{"compound": "C10H20CaN2O8S2(100) slab", "space_group": "P-1, no. 2", "system": "top layer O, then H (out of OH), a half-occupied layer of H, S, C, H, O (out of OH), 2 H, O, C and H, from the bulk band edges", "method": "r²SCAN+rVV10", "ionization potential [eV]": 8.13}
{"compound": "arsenic anhydride(101) slab", "space_group": "P4_12_12, no. 92", "system": "top layer As, then O and O, from the bulk band edges", "method": "DFT-r2SCAN", "ionization potential [eV]": 8.45}
{"compound": "monopotassium cyanamide(011) slab", "space_group": "P2_12_12_1, no. 19", "system": "top layer H, then H and N, from the bulk band edges", "method": "r²SCAN+rVV10", "ionization potential [eV]": 5.11}
{"compound": "CsDyZnSe3(010) slab", "space_group": "Cmcm, no. 63", "system": "top layer Cs, then 2 Se, from the bulk band edges", "method": "r²SCAN+rVV10", "remark": "4f levels left out", "ionization potential [eV]": 3.07}